crystal	space group	theory	avg. Bader vol. (La) [Å³]	avg. Bader vol. (Pd) [Å³]	avg. Bader vol. (Pt) [Å³]
PtPdLa	Imma	DFT-r2SCAN	20.2	18.4	21.2